{"formula": "GaMnO3", "sg": "Pnma, no. 62", "xc": "DFT (r2SCAN)", "ΔH_f [eV per atom]": -2.03}
{"formula": "AgTmKO2", "sg": "R3m, no. 160", "xc": "DFT (r2SCAN)", "ΔH_f [eV per atom]": -2.17}
{"formula": "ReFeNi2", "sg": "C2/m", "xc": "DFT (r2SCAN)", "ΔH_f [eV per atom]": -0.04}
{"formula": "MoW2N5", "sg": "P6_3/mmc, no. 194", "xc": "DFT (r2SCAN)", "ΔH_f [eV per atom]": -0.25}
{"formula": "Au3HSe2O8", "sg": "P-1", "xc": "DFT (r2SCAN)", "ΔH_f [eV per atom]": -0.36}
{"formula": "GaAg3SrSe4", "sg": "C2/c, no. 15", "xc": "DFT (r2SCAN)", "ΔH_f [eV per atom]": -0.77}
{"formula": "Rb3AsSe4", "sg": "Pnma, no. 62", "xc": "hybrid DFT (HSE06)", "ΔH_f [eV per atom]": -0.93}
{"formula": "BaZnSnSe4", "sg": "P31", "xc": "DFT (r2SCAN)", "ΔH_f [eV per atom]": -1.15}
{"formula": "Ta2O7C", "sg": "I4/mcm, no. 140", "xc": "r2SCAN+rVV10", "ΔH_f [eV per atom]": -2.44}
{"formula": "YCa2P", "sg": "P4/nmm, no. 129", "xc": "DFT (r2SCAN)", "ΔH_f [eV per atom]": -0.90}
{"formula": "Pb5NiHo", "sg": "P2/m, no. 10", "xc": "DFT (r2SCAN)", "ΔH_f [eV per atom]": -0.17}
{"formula": "LiInSnP2S", "sg": "Pca21", "xc": "DFT (r2SCAN)", "ΔH_f [eV per atom]": -0.56}